Calculated properties

1. H atom transfer from adsorbed AlH(CH3)Cl to the Al-terminated NiAl(100) surface, leaving Al(CH3)Cl*: optB88-vdW//rev-vdW-DF2 (remark: this method puts whole depositions too far uphill) energy of reaction with all species adsorbed separately -0.02 eV
2. Ir impurity at the bcc-Mo Σ13(510)[001] STGB, 1 solute atom per 0.76 nm²: RPBE (remark: only its sign in r2SCAN was checked against measurements) Rice-Wang change in work of separation per solute atom, solute left in its as-cleaved position (negative if embrittling) -0.39 eV
3. amorphous InZnO_x (In/Zn = 2/1), mean spectrum of 8 random O atoms, non-defective cell, melt-quench realization 2, spectrum broadened by 1 eV, photon energies calibrated using the experimental ZnO peak: r2SCAN with half a core hole (remark: not checked against measurements; a learned potential made the glass) O K-edge σ_abs at peak 1 of 2 1.02 Mb, maximum cross-section σ_max of O K-edge absorption peak 2 of 2 0.78 Mb
4. Ru2Al3 (space group I4/mmm), interstitial S, most stable site, S next to 2 Al and 4 Ru: DFT (r2SCAN) q_Bader(S) -1.27 e, QTAIM atomic basin volume of S 14.6 Å3
5. Mo2C (space group Pbcn), interstitial O, most stable site, O next to 4 Mo, host C displaced off the lattice sites: DFT (r2SCAN) energy quantum of the softest of the three localised oxygen vibrations with the host held fixed 70 meV, second-lowest of the three local vibrational mode energies of O (host atoms fixed) 71 meV, highest of the three localised-mode energies of oxygen (frozen host) 88 meV
6. antiferrodistortive SrTiO3, Co substituting for Ti, net spin moment: 2 μB for charge +1, 1 μB for charge 0: DD-r2SCAN (remark: the same atoms are lower as another defect; the spin is unsure; depends on the cell's size; may include a distortion of the host itself; such values missed their lab check) Franck–Condon shift d_FC in charge state +1, from the geometry of charge state 0 0.80 eV, Huang–Rhys S of the final charge state +1 after a vertical transition at the geometry of charge state 0 17, effective vibrational energy ħΩ of the charge +1 state along the +1/0 configuration coordinate 36 meV, Franck–Condon shift d_FC in charge state 0, from the geometry of charge state +1 0.90 eV, Huang–Rhys S of the final charge state 0 after a vertical transition at the geometry of charge state +1 21, effective vibrational energy ħΩ of the charge 0 state along the +1/0 configuration coordinate 34 meV
7. Si on Ga's site with added H near the interface of amorphous SiO2 on β-Ga2O3(-201), distance into β-Ga2O3 from interface 1: 2.5 Å: HISS (remark: one site in one model; its depth differs with its charge; not checked against measurements) binding energy (positive if bound) relative to a free H atom (Fermi level at the VBM of β-Ga2O3) 6.33 eV, binding energy (positive if bound) relative to a free H atom (Fermi level at mid-gap of β-Ga2O3) 3.65 eV, binding energy (positive if bound) relative to a free H atom (Fermi level at the CBM of β-Ga2O3) 0.97 eV
8. a 2-atom Pd cluster on a free monolayer of MoS2, with one top S in 16 missing, lowest form found, unreacted with the surface: r2SCAN+rVV10 (remark: this method missed its lab check; this method wrongly makes the bulk metal magnetic; the flat form isn't level) formation energy per metal atom (reference: bulk metal) 0.81 eV
9. orthorhombic antipolar HfO2 (space group No. 61, Pbca) containing europium on 12.5% of its cation sites and charge-balancing oxygen vacancies on 3.12% of its O sites, cell and ions relaxed to zero stress, single Hf28Eu4O62 SQS cell: HSE06 on r2SCAN+rVV10 geometries (remark: not checked against measurements) ΔE relative to the polar Pca2_1 phase -0.1 meV per formula unit
10. reaction Rh(C2H4)2(acac)* → Rh(C2H4)(acac)* + C2H4* on Rh(111) precovered with 5.7 NH per nm², 1.57 nm² cell, acac: acetylacetonate: optB88-vdW//rev-vdW-DF2 (remark: the same calculation in rev-vdW-DF2 missed its lab check on clean surfaces' barriers; the barrier may be far too high, as the path may not begin at the reactant's lowest pose; any barrier to entering the layer is left out; DFT didn't follow the whole path) E_TS relative to the gas-phase reactant -0.05 eV
11. lone W adatom at a square-microfaceted A step on Cu(111): RPBE (remark: the adatom is metastable, as it's lower once it enters or rearranges the surface) E(step foot) − E(terrace) -0.976 eV
12. ferroelectric orthorhombic HfO2, defect pair of Mg substituting for Hf and Y substituting for Hf, ground-state configuration in each charge state: hybrid DFT (HSE06) (remark: the pair may not be bound; its two charges lie on unlike sites or axes; not checked against measurements) thermodynamic transition level ε(-1/-3) relative to the valence band maximum at a hydrostatic volumetric strain of -1.5% 1.679 eV, thermodynamic transition level ε(-1/-3) relative to the valence band maximum at a hydrostatic volumetric strain of +1.5% 1.614 eV, defect level E(-1/-3) − E_v, (001) biaxial strain of -2% 1.749 eV, defect level E(-1/-3) − E_v, (001) biaxial strain of +2% 1.529 eV, thermodynamic transition level ε(-1/-3) relative to the valence band maximum, uniaxial stress along [100] giving -1% strain 1.675 eV, thermodynamic transition level ε(-1/-3) relative to the valence band maximum, uniaxial stress along [100] giving +1% strain 1.612 eV
13. MoC (space group P-6m2), single additional Rh atom, on a C site, having kicked out the C atom: DFT (r2SCAN) q_Bader(Rh) -0.39 e, μ(Rh) 0 μB, relaxation volume 18.3 Å3, shortest Rh-C interatomic distance 2.03 Å, shortest Rh-Mo interatomic distance 2.27 Å
14. ordered ZnSe0.25S0.75 (space group P-43m), B substituting for S, alloy with ordered site occupancies: hybrid DFT (HSE06) ZPL position for electron capture by a center of charge 0 1.69 eV, Franck–Condon relaxation energy on electron trapping by the 0 charge state 0.46 eV, average phonon energy for electron capture in charge state 0 29 meV, Huang–Rhys factor (lower bound) for electron capture in the 0 charge state 15.9, classical nonradiative multiphonon (NMP) barrier for electron capture in charge state 0 0.82 eV, E_em (radiative e⁻ capture, initial charge 0) 1.23 eV
15. wurtzite AlN co-doped with Mg (16.7% of cation sites) and Zr (16.7% of cation sites), (0001) film, ε_xx = ε_yy = -1%, single SQS cell (Al32Mg8Zr8N48), lowest unconstrained switching pathway found, 48 f.u. switched: DFT (LDA) (remark: not checked against measurements) switching barrier E_b 66.8 meV per formula unit
16. a-ZrO2 on a-Al2O3, O atom (bonded to 3 Zr at 2.07 to 2.24 Å; 2.3 Å from the defect's centre; 4.7 Å into the amorphous ZrO2 from the other interface) at an O vacancy (charge +2; 5.5 Å into the amorphous ZrO2 from the interface) in a stack: HSE06 ΔSCF (remark: atoms' shifts narrowly missed their lab check; one small model of the interface; includes a wider rearrangement of the stack) O 1s chemical shift from the average binding energy in the bulk-like region of the amorphous ZrO2 in the absence of the defect 0.46 eV
17. Al(N(CH3)2)Cp adsorbed on Al-terminated D023-ZrAl3(110): rev-vdW-DF2 longest Al-C bond length in the adsorbate 2.51 Å, r_max(C–C), adsorbate-internal bonds 1.46 Å
18. a-In–Ga–Zn–O with cation ratio In:Ga:Zn = 3:1:1, O atom (bonded to 1 In, 1 Ga and 1 Zn at 1.92 to 2.06 Å), non-defective cell, melt-quench realization 7: DFT (r2SCAN) (remark: such values missed their lab check; a learned potential made the glass) ¹⁷O C_Q 4.17 MHz, asymmetry η_Q of the quadrupole coupling tensor 0.50
19. cubic Y2O3 (space group Ia-3), Ge on Y's site next to Si on Y's site, charge +1, spin 1/2, on the Y site with 6 O at a mean 2.28 Å and the Y site with 6 O at a mean 2.28 Å, about C1 symmetry, nucleus: O with 3 Y at 2.17 to 2.24 Å, 2.59 Å from the atom with the most spin, the higher in isotropic coupling's size of 2 such: hybrid DFT (HSE06) (remark: this charge is never the stable one) local p-channel spin population (PAW-sphere projection) 0.056 electrons
20. rutile (TiO2), Ir substituting for Ti, net spin moment: 2 μB for charge +1, 1 μB for charge 0: DFT (r2SCAN) (remark: depends on the cell's size; the host also self-traps holes; such energies were too low in their lab check) photon energy of vertical emission on hole capture at charge 0, if radiative 0.41 eV, optical ionization energy (vertical) for hole detrapping from charge +1 1.59 eV
21. SiC (space group F-43m), uniaxial strain ε_zz, z ⊥ (100), ε_xx = ε_yy = ε_xy = 0: DFT (r2SCAN) (remark: past the first instability in r2SCAN) frequency of the softest non-translational phonon mode in a small supercell under 33% tensile strain (negative values denote imaginary modes) -3.51 THz
22. Si(CH3)2 adsorbed on Al/Cu-terminated η2-CuAl(001) (axes b < c < a): rev-vdW-DF2 shortest adsorbate-to-substrate Si–Al bond distance 2.50 Å, C–H bond distance in the adsorbate 1.10 Å, C–Si bond distance in the adsorbate 1.90 Å
23. the gas-phase dissociation Ga(MeCp)Me → Ga(MeCp) + CH3: CCSD(T)//ωB97X-D3(BJ) (remark: not checked against measurements) dissociation energy at 0 K 0.28 eV
24. interstitial H near the interface of amorphous Al2O3 on monolayer MoS2, 0.4 Å into the monolayer MoS2 from interface 1, bonded to 1 O at charge +1, bonded to 1 S at charge -1: TASK (remark: one site in one model; a metastable level in HSE06; includes a wider rearrangement of the stack; the same calculation in HSE06 missed its lab check) (0/-1) charge transition level above the VBM of monolayer MoS2 1.67 eV
25. In dangling-bond defect (two In–As back bonds, one In–O) in the interfacial region of HfO2 on In-terminated InAs(001), 0.3 Å into the InAs from interface 1, the upper cation-terminated (001) face of InAs against HfO2, total charge 0, reaction: In• + NH3 → In-NH2 + H: HISS + transition-state theory with a kT/h prefactor (remark: one path at one site in one model; the released atom ends up bonded, not free; not checked against measurements) log10 k_r (s⁻¹, ZPE-corrected, T = 125 °C) 1.0, log10 k_r (s⁻¹, ZPE-corrected, T = 400 °C) 6.1
26. ALD surface step SiH4* + F* → SiH3* + HF* on Ru(0001) with 11.8 nm⁻² of preadsorbed F, supercell area of 1.02 nm²: rev-vdW-DF2 (remark: not checked against measurements; an adsorbed state may be short-lived) energy of reaction with all species adsorbed separately -1.12 eV
27. α-quartz SiO2 (space group P3221), B on Si's site next to P on Si's site, net spin 1 μB at charge -1 and 0 μB at charge -2, in a metastable form at charge -1: DFT (r2SCAN) (remark: one charge is never the lowest (negative U); the pair isn't bound at some charges; this method missed its lab check) double acceptor level (−2/−1) above E_v 5.02 eV, double acceptor level (−2/−1) below E_c 1.59 eV
28. the reaction cyclo[CH(O)CHCHCHCHCH]* + O* → cyclo[CCHCHCH(O)CHCH]* + OH* on Ir(100): RPBE//rev-vdW-DF2 (remark: not checked against measurements) energy of reaction with all species adsorbed separately -0.08 eV
29. oxidation of the Si-Si bond in the silicon cluster model SiH(SiH3)F-SiH3 by aqueous H2O2/HCl, 1 mol dm⁻³ preassociated etchant, 3 further water molecules treated explicitly, oxidation in more than one elementary step: PBE0-D3(BJ)/SMD//B3LYP-D4 (remark: this method missed its lab check; the change with temperature is unreliable) common logarithm of the transition-state theory (TST) rate per bond per second with 1 molar pre-associated etchant at 80 °C -1.9
30. amorphous In-Ga oxide (In:Ga = 1:5), Ga atom (neighbours O at 1.81, 1.82, 1.89 and 1.95 Å; nearest metal In at 3.16 Å; 2.56 Å from the defect) at interstitial H (charge +1; as a hydroxyl; nearest metals Ga at 2.4 Å, Ga at 2.5 Å, Ga at 2.6 Å, In at 2.8 Å and Ga at 2.8 Å): HSE06 on r2SCAN geometries (remark: such values missed their lab check; a learned potential made the glass) C_Q (e²qQ/h) of ⁷¹Ga -27.8 MHz, asymmetry η_Q of the quadrupole coupling tensor 0.75
31. wurtzite AlN (space group P63mc), Sb on N's site, charge +3, spin 3/2, about C3v symmetry, nucleus: Al with 3 N at 1.82 to 1.83 Å and 1 Sb at 2.55 Å, 2.55 Å from the atom with the most spin, mean of 3 alike: PBEsol on HSE06 geometries (remark: the ground state is unsure; the isotropic part lacks core polarization) ²⁷Al isotropic hyperfine coupling constant -0.50 MHz, ²⁷Al anisotropic hyperfine constant b (A∥ = a + 2b) 3.90 MHz
32. clean MgO(100), reaction TiCl4 → TiCl3* + Cl* (dissociative adsorption), 1.41 nm² supercell: r2SCAN+rVV10 change in the pre-reaction adsorption energy on including ZPE 0.02 eV